DFT results

Zr3S5Se [R3] by r2SCAN+rVV10 => lowest optical phonon at the zone centre (negative if imaginary) 65.52 cm⁻¹